Compound	Space group	Functional	Cell volume per atom [Å^3/atom]
NaLi2Se9	Imm2, #44	r²SCAN	24.6